First-principles data

crystal, space group, case, functional, result
Sr3MgAl8 intermetallic, R3m, "neutral Sr on the Mg site, periodic cell with 48 atoms", TM, density of electronic states g(E) within roughly 0.4 eV on either side of the Fermi level 0.539 states/eV per atom
TaAu4, I4/m, -, BLYP, density of electronic states g(E) within roughly 0.4 eV on either side of the Fermi level 0.738 states/eV per atom
YPd8Ga4 intermetallic, C2/m, -, HSE06, density of electronic states g(E) within roughly 0.4 eV on either side of the Fermi level 0.326 states/eV per atom
Ge7SiC4, P3m1, "neutral Si-on-Ge antisite (site 5 of 7), 36-atom cell", BEEF-vdW, density of electronic states g(E) within roughly 0.4 eV on either side of the Fermi level 0.191 states/eV per atom
Fe6CoPtNi4 intermetallic, Cm, "neutral Fe vacancy (site 3 of 6), periodic cell with 36 atoms", PBEsol, density of electronic states g(E) within roughly 0.4 eV on either side of the Fermi level 1.009 states/eV per atom; spin polarisation of the electronic states near the Fermi level -30.18 %; total magnetic moment per cell 57.19 μ_B; max. atomic spin moment m_s 2.787 μ_B
filled skutterudite Pt4LaGe12, -, "neutral C at an interstitial site, periodic cell with 34 atoms", rev-vdW-DF2, density of electronic states g(E) within roughly 0.4 eV on either side of the Fermi level 0.374 states/eV per atom
2H-NbTe2, -, "neutral Te on the Nb site, periodic cell with 24 atoms", optB88-vdW, density of electronic states g(E) within roughly 0.4 eV on either side of the Fermi level 0.641 states/eV per atom
molybdenum platinum germanide Mo12PtGe3, Pmmm, "substitutional Sn on the Ge site (site 2 of 2), 1/6 substitution", OFR2, density of electronic states g(E) within roughly 0.4 eV on either side of the Fermi level 0.544 states/eV per atom
hafnium vanadium cobalt silicide HfVCo2Si2, Pmn21, -, PBEsol, density of electronic states g(E) within roughly 0.4 eV on either side of the Fermi level 0.793 states/eV per atom; formation energy referenced to the Pnma phases of HfCoSi and VCoSi 30.98 meV per atom
ScZrCoZn intermetallic, F-43m, -, rSCAN, density of electronic states g(E) within roughly 0.4 eV on either side of the Fermi level 0.714 states/eV per atom
Sc2RuZn4, P4/nmm, -, r²SCAN+SOC, density of electronic states g(E) within roughly 0.4 eV on either side of the Fermi level 0.247 states/eV per atom
Ga6In2N7Sb, Pm, -, PBEsol, density of electronic states g(E) within roughly 0.4 eV on either side of the Fermi level 0.105 states/eV per atom
lanthanum gold gallium silicide La2Au4Ga3Si, P-4m2, "neutral Si on the Ga site (4-fold site), periodic cell with 30 atoms", PBEsol, density of electronic states g(E) within roughly 0.4 eV on either side of the Fermi level 0.490 states/eV per atom
TiCu4ZnAl2 intermetallic, P4/mmm, "substitutional Au on the Zn site, 1/4 substitution", PBEsol, density of electronic states g(E) within roughly 0.4 eV on either side of the Fermi level 0.422 states/eV per atom
titanium gallium silicide Ti6GaSi, P-6m2, -, PBEsol, density of electronic states g(E) within roughly 0.4 eV on either side of the Fermi level 0.980 states/eV per atom
ZrTiN, C2/m, -, LDA, density of electronic states g(E) within roughly 0.4 eV on either side of the Fermi level 0.792 states/eV per atom
ordered Hf0.5Ti0.5SSe, P2/m, -, rev-vdW-DF2, density of electronic states g(E) within roughly 0.4 eV on either side of the Fermi level 0.239 states/eV per atom
TaCoAl5 intermetallic, P4/mmm, "substitutional Cu on the Co site, 1/4 substitution", TM, density of electronic states g(E) within roughly 0.4 eV on either side of the Fermi level 0.481 states/eV per atom
calcium platinum copper germanide Ca2Pt4CuGe3, P-4m2, -, r²SCAN+SOC, density of electronic states g(E) within roughly 0.4 eV on either side of the Fermi level 0.468 states/eV per atom
TiCu7Al5 intermetallic, C2, "substitutional Si on the Al site (next to 6 Cu), 1/10 substitution", LDA, density of electronic states g(E) within roughly 0.4 eV on either side of the Fermi level 0.365 states/eV per atom
rubidium lithium vanadium bromide Rb2LiVBr6, P-3m1, "neutral Rb vacancy, periodic cell with 30 atoms", PBEsol, density of electronic states g(E) within roughly 0.4 eV on either side of the Fermi level 0.410 states/eV per atom; spin polarisation of the electronic states near the Fermi level 99.99 %; total magnetic moment per cell 5 μ_B; max. atomic spin moment m_s 1.605 μ_B
SrMg2Pd intermetallic, Cmcm, "neutral Sr vacancy, periodic cell with 32 atoms", HSE06, density of electronic states g(E) within roughly 0.4 eV on either side of the Fermi level 0.445 states/eV per atom
tantalum titanium carbide Ta2TiC3, Pmmm, "neutral C vacancy (site 1 of 4), periodic cell with 48 atoms", r2SCAN, density of electronic states g(E) within roughly 0.4 eV on either side of the Fermi level 0.292 states/eV per atom
Ta2NbW6Al3 intermetallic, Immm, -, r2SCAN, density of electronic states g(E) within roughly 0.4 eV on either side of the Fermi level 0.879 states/eV per atom; shear modulus (VRH average) 47.26 GPa; Young's modulus E in the Hill approximation 132.5 GPa; Γ-point frequency of the computational cell's topmost phonon branch 318.2 cm^-1; polycrystalline Poisson's ratio ν (Hill average) 0.402; polycrystalline longitudinal elastic wave velocity v_l 4.521 km/s